Simulation summary

lanthanum tin bromide (La$_{2}$SnBr$_{2}$) [R-3m], (0001)-plane biaxial strain: +2% by HSE06+D3 => average volume per atom 37.0 Å3/atom
SeOI$_{2}$ [P2$_{1}$/m], with the lattice vectors of SOI$_{2}$ by HSE06+D3(BJ) => calculated bandgap energy 1.79 eV